Calculated properties

## titanium tin nitride Ti2SnN (space group R-3m, rhombohedral)
MS-PBEl results
formation energy per atom: -1.03 eV atom⁻¹

## Y2SbO2 (space group I4/mmm, tetragonal)
SevenNet-l3i5 (machine-learned potential) results
formation energy per atom: -2.69 eV atom⁻¹

## intermetallic ScCu4Ga (space group F-43m, cubic)
r2SCAN+rVV10 results
formation energy per atom: -0.29 eV atom⁻¹

## Sr2AuO2Cl (space group R-3m, rhombohedral)
r²SCAN results
formation energy per atom: -2.32 eV atom⁻¹

## La6AsPSe4 (space group C2/m)
r2SCAN+D4 results
remark: doubtful: it includes the strain energy of another functional's geometry
formation energy per atom: -2.17 eV atom⁻¹

## magnesium cadmium zinc telluride MgCdZn2Te4 (space group Cm, monoclinic)
optPBE-vdW results
formation energy per atom: -0.57 eV atom⁻¹

## intermetallic TiZnIn2 (space group P4/mmm, tetragonal)
PET-OMat-S (machine-learned potential) results
formation energy per atom: -0.11 eV atom⁻¹

## AuCuHgSiS4 (space group I-4, tetragonal)
TM results
formation energy per atom: -0.26 eV atom⁻¹

## zinc aluminum telluride ZnAl2Te4 (space group P4/nbm, tetragonal)
PBEsol results
formation energy per atom: -0.13 eV atom⁻¹

## Rb2Cu2TeSe (space group Amm2, orthorhombic)
r2SCAN+D3(BJ) results
formation energy per atom: -0.70 eV atom⁻¹

## magnesium zinc oxide MgZn5O6 (space group P-3m1, trigonal)
MACE-MPA-0 (machine-learned potential) results
formation energy per atom: -1.67 eV atom⁻¹

## ordered PdTe0.75Se1.25 (space group P3m1, trigonal)
HSE06 results
formation energy per atom: -0.34 eV atom⁻¹

## LaCaAuAg (space group F-43m)
MS0 results
formation energy per atom: -0.62 eV atom⁻¹

## titanium molybdenum nitride TiMoN (space group P4/nmm, tetragonal)
PET-OMat-S (machine-learned potential) results
formation energy per atom: -1.07 eV atom⁻¹

## Ga4AlN5 (space group I-4)
rev-vdW-DF2 results
remark: doubtful: it includes the strain energy of another functional's geometry
formation energy per atom: -0.79 eV atom⁻¹

## cadmium mercury zinc telluride CdHg2Zn2Te5 (space group R3m, rhombohedral)
r²SCAN results
formation energy per atom: -0.39 eV atom⁻¹

## potassium calcium iridium hydride KCaIrH6 (space group F-43m, cubic)
HSE06 results
formation energy per atom: -0.59 eV atom⁻¹

## intermetallic HfTi2Ga (space group Pmmm, orthorhombic)
HSE06 results
formation energy per atom: -0.19 eV atom⁻¹

## SrCoSi (space group P4/nmm)
r2SCAN+rVV10 results
formation energy per atom: -0.43 eV atom⁻¹

## intermetallic CaPt3Al2 (space group P6/mmm, hexagonal)
PET-OMat-S (machine-learned potential) results
formation energy per atom: -1.04 eV atom⁻¹

## Mg2Zr2Al (space group I4/mmm)
OFR2 results
formation energy per atom: -0.21 eV atom⁻¹

## Ca2AuO2Cl (space group R-3m, rhombohedral)
r²SCAN results
formation energy per atom: -2.37 eV atom⁻¹

## potassium lead bromide K2PbBr4 (space group C2/m, monoclinic)
HSE06 results
formation energy per atom: -1.54 eV atom⁻¹

## Ag2In2SeTe3 (space group C2, monoclinic)
optPBE-vdW results
formation energy per atom: -0.29 eV atom⁻¹

## Pb2Zn3S2Se3 (space group R3m, rhombohedral)
PBEsol results
formation energy per atom: -0.51 eV atom⁻¹

## intermetallic SrLi2Al3 (space group P6/mmm, hexagonal)
HSE06 results
formation energy per atom: -0.21 eV atom⁻¹

## cesium rhodium selenide CsRhSe2 (space group P-3m1, trigonal)
RPA@r2SCAN results
formation energy per atom: -0.81 eV atom⁻¹

## TaNbAsN (space group Pmm2)
r²SCAN results
formation energy per atom: -0.67 eV atom⁻¹

## Cd2PbS2Se (space group P1, triclinic)
HSE06 results
formation energy per atom: -0.60 eV atom⁻¹

## Zr3Si (space group Pm-3n)
r²SCAN results
formation energy per atom: -0.36 eV atom⁻¹
experiment: Zr3Si (P42/n): formation enthalpy -52 kcal/mol (single crystal, 298.15 K)

## platinum iridium silicide Pt2IrSi3 (space group P4/mmm, tetragonal)
LAK results
remark: doubtful: it includes the strain energy of another functional's geometry
formation energy per atom: -0.06 eV atom⁻¹

## HfCrSi2C4 (space group P3m1, trigonal)
RPA@r2SCAN results
formation energy per atom: 0.07 eV atom⁻¹